{"compound": "zinc-blende InP", "space_group": "F-43m", "system": "In on P's site, charge 0, spin 1, about C3v symmetry, nucleus: In with 4 In at 2.65 to 2.79 Å, part of the defect and with the most spin", "method": "DD-PBE0 on HSE06 geometries", "remark": "the isotropic part lacks core polarization", "isotropic part of the ¹¹⁵In hyperfine interaction [MHz]": -148, "axial component of the ¹¹⁵In hyperfine tensor, (A∥ − a_iso)/2 [MHz]": -68.7}
{"compound": "c-In2O3", "system": "Ag_In defect, charge +1, spin 1/2, on the In site with 6 O at a mean 2.18 Å, about Ci symmetry, nucleus: In with 6 O at 2.11 to 2.22 Å, 3.84 Å from the atom with the most spin, mean of 2 alike", "method": "r2SCAN on HSE06 geometries", "remark": "the isotropic part lacks core polarization", "isotropic part of the ¹¹⁵In hyperfine interaction [MHz]": -6.31, "axial component of the ¹¹⁵In hyperfine tensor, (A∥ − a_iso)/2 [MHz]": 0.66}